Computed values

| Compound | Space group | Case | Functional | Longitudinal elastic stiffness along the plane's normal [GPa] |
|---|---|---|---|---|
| antimony telluride (Sb2Te3) | R-3m, no. 166 | cleavage along the (0001) plane, tetradymite structure, cut between atomic planes 2.98 Å apart, with Te outermost on both sides | r2SCAN+rVV10 | 33 |
| magnesium aluminate (MgAl2O4) | Fd-3m, no. 227 | cleavage along the (311) plane, spinel structure, a cut that shares one atomic plane's atoms between the two sides, with O outermost on both sides | r²SCAN | 346 |
| carbon (C) | P6_3/mmc, no. 194 | cleavage along the (10-10) plane, layered graphitic form, each fracture surface keeping part of the same atomic plane | r2SCAN+rVV10 | 1111 |